DFT results

[r²SCAN+rVV10 on r²SCAN geometries] H-passivated Si(100)-2×1 (one H on every dimer atom) after an uptake of 2.5 HF/nm², recoil ejection of H from the surface, T = 0 K, cell area A = 1.18 nm², outward recoil ⊥ surface, H bound to 1 surface Si, height −0.31 Å relative to the topmost atom (remark: the same calculation in r2SCAN missed its lab check on differences between elements' cohesive energies): frozen-atom removal energy (to take neutral H far away with every atom frozen) = 3.53 eV
[r²SCAN+rVV10 on r²SCAN geometries] aminated monoclinic HfO2(001), with 3.8 bridging NH2 and 3.8 bridging OH per nm², then modified (added HF: 0.9 per nm²), recoil ejection of Hf(NH3) from the surface, outward-normal kick to the whole Hf(NH3) group, 5 Hf-O and 1 Hf-F bonds to the surface, Hf 2.72 Å below the highest atom, 1.06 nm² cell, 0 K (remark: not checked against measurements): frozen-atom removal energy (to take neutral Hf(NH3) far away with every atom frozen) = 25.34 eV